Simulation summary

Formula, Symmetry, System, Functional, Remark, Result, observed
BaNiF4, #36, -, HSE06, in its own antiferromagnetic order, total magnetic moment per atom 0.00 Bohr magnetons per atom, -
C40 VSi2, #181, -, optB86b-vdW, -, total magnetic moment per atom 0.00 Bohr magnetons per atom, -
wurtzite MgTe, -, -, BLYP, -, formation energy per atom -1.08 eV atom⁻¹, "formation enthalpy = -209.2 kJ/mol (wurtzite, 298 K)"
CsYTe3O8, #148, geometry optimized with r2SCAN, G₀W₀@HSE06, -, calculated direct band gap 5.74 eV, -